Calculated properties

With r2SCAN on HSE06 geometries, we obtain for the Hf_Al–V_Al complex in θ-Al2O3 [C2/m, #12] (charge +1, spin 3/2, on the Al site with 4 O at a mean 1.77 Å and the Al site with 4 O at a mean 1.77 Å, about Cs symmetry, nucleus: O with 3 Al at 1.76 to 1.89 Å, 2.46 Å from the atom with the most spin, mean of 2 alike) (remark: the ground state is unsure; in a test radical the isotropic part was over 25% off the all-electron value) a ¹⁷O isotropic hyperfine coupling constant of -11.0 MHz and a ¹⁷O anisotropic hfi parameter (A∥ − a)/2 of -7.18 MHz.